Calculated properties

MgCdZnSe2S [C2] by DFT-LDA -> formation energy -0.85 eV per atom
Al3Hf3PdRh2 [P-62m] by GGA-PBEsol -> formation energy -0.82 eV per atom
Mg8Pd2Sn3 [Cmmm] by r2SCAN+rVV10 (remark: doubtful: it includes the strain energy of another functional's geometry) -> formation energy -0.28 eV per atom
Br8NbO2TaTl2 [P1] by MACE-MPA-0 (machine-learned potential) (remark: doubtful: it includes the strain energy of another functional's geometry) -> formation energy -1.42 eV per atom
Ga2SeTe2 [Cc] by OFR2 (remark: doubtful: it includes the strain energy of another functional's geometry) -> formation energy -0.43 eV per atom
As3Pd4Sr2 [I-4m2] by r2SCAN meta-GGA -> formation energy -0.90 eV per atom
Co2Mg3ScY [C2/m] by HSE06 hybrid DFT -> formation energy 0.04 eV per atom
Al3CoNi3Pt [P4mm] by r2SCAN+rVV10 (remark: doubtful: it includes the strain energy of another functional's geometry) -> formation energy -0.50 eV per atom
Mg3RhZn8 [R3m] by HSE06 hybrid DFT (remark: doubtful: it includes the strain energy of another functional's geometry) -> formation energy -0.20 eV per atom
N4NbZr3 [R-3m] by PET-OMat-S (machine-learned potential) -> formation energy -1.60 eV per atom
CaHf2N4Sc [Imma] by GGA-PBEsol -> formation energy -1.86 eV per atom
AsCsKMg2Sb [Imm2] by PET-MAD-S 1.6 (machine-learned potential) -> formation energy -0.78 eV per atom
Cd4S2SeTe [Cm] by PET-OMat-S (machine-learned potential) -> formation energy -0.57 eV per atom
CaMg6Y2 [P6/mmm] by optB88-vdW (remark: doubtful: it includes the strain energy of another functional's geometry) -> formation energy -0.09 eV per atom
BaP2Zr [R-3m] by r2SCAN+SOC (remark: doubtful: it includes the strain energy of another functional's geometry) -> formation energy -1.36 eV per atom
C6Hf4Nb3W [P1] by PET-OMAD-S (machine-learned potential) -> formation energy -0.78 eV per atom